1. a-SiO2 with 4.1 surface OH sites per nm², band of the Si-C stretch of C bonded to two C and Si (mixed with the C-C stretch of CH bonded to two C; bend of CH bonded to two C; one mode per cell) at the reacting site after the step O-H* + SiPh(OMe)3 → O-SiPh(OMe)2* + MeOH, cell area 1.5 nm²: DFT-PBEsol (remark: not checked against measurements; one small patch, and a learned potential made the glass; the product may have lower forms) infrared intensity I_⊥ (per cell, field perpendicular to the surface plane) 1.1 km/mol